DFT results

According to DFT (r2SCAN), antiperovskite InCo₃N has a mean phonon frequency ⟨ω⟩ for Co atoms of 203 cm^-1, a mean phonon frequency ⟨ω⟩ for In atoms of 146 cm^-1 and a mean phonon frequency ⟨ω⟩ for N atoms of 534 cm^-1.
According to r2SCAN+rVV10, BiBr₂Cl (C2/m) has a centroid of the phonon DOS of 102 cm^-1, a first-moment Debye temperature of 196 K, a widest phononic band gap of 11 cm^-1, a zero-point energy correction of 19.0 meV atom⁻¹ and an isochoric specific heat capacity (298 K) of 0.240 J/g·K.
At the r2SCAN+rVV10 level, PbBi6Te10 (R-3m) shows a mean phonon frequency ⟨ω⟩ for Pb atoms of 59 cm^-1, a mean phonon frequency ⟨ω⟩ for Bi atoms of 69 cm^-1 and a mean phonon frequency ⟨ω⟩ for Te atoms of 91 cm^-1.